DFT results

Calculations on BiPd6Sr2 (C2/m) with r2SCAN meta-GGA yield an unscreened Drude plasma energy of 3.68 eV, a lowest of the three principal unscreened plasma energies of 3.14 eV, a −ε1/ε2 at 633 nm of 0.35, an αs (opaque sample) of 42 %, a luminous transmittance of a 10 nm thick film of 36 % and a width of the hyperbolic region of 0.00 eV. Calculations on Sn3InRh (C2/m) with r2SCAN meta-GGA yield a CIELAB lightness of 85, an a* value of -1, a CIE b* of 2 and a CIELAB chroma C* of 2. With r2SCAN meta-GGA, we obtain for IrInPdO6 (P-31c) a DOS at the Fermi level of 0.26 per eV per atom. Calculations on Al5Co2 (P6_3/mmc) with r2SCAN meta-GGA yield a spectral reflectance R(λ) at 450 nm of 46 %, a spectral reflectance R(λ) at 550 nm of 52 %, a spectral reflectance R(λ) at 633 nm of 53 % and a spectral reflectance R(λ) at 650 nm of 52 %.